formula & space group & case & theory & remark & incompressibility [GPa] & expt. \\
\hline
tungsten(VI) oxide & R$\bar{3}$c & - & PET-MAD-S 1.6 (machine-learned potential) & - & 51 & WO3 (P21/c): bulk modulus 27 GPa \\
trigonal ordered Rb$_{0.5}$K$_{2.5}$As & P3m1, #156 & - & GGA-PBEsol & - & 14 & - \\
KBaP & F-43m & - & LDA & - & 33 & - \\
Cs2GeCl2At2 & I4/mmm & - & PET-MAD-S 1.6 (machine-learned potential) & - & 14 & - \\
CoCu$_{4}$ & P4$_{2}$/m & - & EAM (force field) & - & 132 & - \\
ScPd$_{5}$In$_{2}$ & I4/mmm & - & PET-OMat-S (machine-learned potential) & - & 127 & - \\
RuPdP & F$\bar{4}$3m & - & PET-OMat-S (machine-learned potential) & - & 205 & - \\
CsScZnF6 & P312 & - & PET-MAD-S 1.6+D3(BJ) (machine-learned potential) & - & 37 & - \\
ScCu$_{2}$Zn & P4/mmm & - & r²SCAN & - & 109 & - \\
V$_{2}$WCr$_{2}$ & R$\bar{3}$m & - & PET-OMat-S (machine-learned potential) & - & 222 & - \\
Hf$_{2}$Co$_{6}$C & Fm$\bar{3}$m & - & GGA-PBEsol & doubtful & 237 & - \\
FeRu$_{3}$ & I4/mmm & - & GGA-PBEsol & not the ground state & 275 & - \\
ScTa$_{5}$ & C2/m & - & MACE-MPA-0 (machine-learned potential) & - & 140 & - \\
Sn2Si2CGe3 & Cmm2 & - & PET-OMAD-S (machine-learned potential) & - & 76 & - \\
MgZn4S3Se2 & R3m & - & r²SCAN & - & 69 & - \\
Pd$_{5}$Cu$_{3}$ & I4mm & - & GGA-PBEsol & - & 191 & - \\
TaPt$_{6}$Sn & P4/mmm & - & PET-OMat-S (machine-learned potential) & - & 207 & - \\
Rb$_{2}$CaSe$_{2}$O$_{8}$ & R$\bar{3}$m & - & HSE & - & 39 & - \\
K2AlH5 & P4/mmm & - & LDA & - & 25 & - \\
TiPtPb & F-43m & - & LDA & - & 147 & - \\
BaCo$_{3}$Cu$_{2}$ & P6/mmm & - & MACE-MPA-0 (machine-learned potential) & - & 94 & - \\
Bi4SnSe4 & C2/m & - & PET-OMat-S (machine-learned potential) & - & 21 & - \\
KLuTe$_{2}$ & R$\bar{3}$m & same cell size and shape as KGdTe$_{2}$ & MACE-MPA-0 (machine-learned potential) & - & 20 & - \\
barium zirconate & I4/mcm & - & GGA-PBEsol & - & 157 & - \\
Zr$_{4}$As$_{3}$O & Cmmm & - & SevenNet-l3i5 (machine-learned potential) & - & 123 & - \\
TiCu3 & Pm-3m & - & MACE-MPA-0 (machine-learned potential) & - & 112 & - \\
Ti$_{4}$CoZn$_{3}$ & P4/mmm & - & GGA-PBEsol & - & 140 & - \\
WRu$_{2}$Ga & P4/mmm & - & MACE-MPA-0 (machine-learned potential) & - & 264 & - \\
RhCu & Pm-3m & - & GGA-PBEsol & - & 217 & - \\
MnRh$_{2}$Sb & I4/mmm & - & r²SCAN & - & 183 & - \\
Co$_{3}$Pt$_{5}$ & Pmm2 & - & SevenNet-0 (machine-learned potential) & - & 205 & - \\
Ti3Mo4 & I4/mmm & - & PET-MAD-S 1.6 (machine-learned potential) & - & 156 & - \\